DFT results

## cobalt in Fm3̄m, atomic oxygen adsorbed on the (111) surface, stepped (332) slab, no reconstruction, step type: B (close-packed, triangular microfacet), terrace width: 11.3 Å, coverage: 1 O per 7.3 Å of step, site: fcc hollow at step, Co coordination: 2 edge + 1 terrace
PBEsol results
local magnetic moment on O: 0.1 Bohr magnetons